Calculated properties

compound & symmetry & method & remark & Seebeck coefficient α (undoped, direction of maximum σ, T = 600 K) [μV K⁻¹] & Seebeck coefficient α (undoped, direction of maximum σ, T = 900 K) [μV K⁻¹] & Seebeck coefficient α without doping (second most conductive axis, T = 600 K) [μV K⁻¹] & Seebeck coefficient α without doping (second most conductive axis, T = 900 K) [μV K⁻¹] & Seebeck coeff. (intrinsic, 3rd most conductive direction, 600 K) [μV K⁻¹] & Seebeck coeff. (intrinsic, 3rd most conductive direction, 900 K) [μV K⁻¹] \\
\hline
Li2TaO3 & C2/m & r2SCAN + spin-orbit coupling & The undoped crystal's own electrons and holes change the coefficient by 10 μV/K or more up to 10¹⁸ per cm³ at 600 K and up to 10¹⁹ at 900 K, and the second set's often at heavier doping and lower temperature too. Those values hang on the gap, and on giving electrons and holes the same relaxation time. r2SCAN usually makes a gap too narrow. HSE06 gives these bands a gap of 1.46 eV & -24 & -38 & 475 & 394 & -468 & -324 \\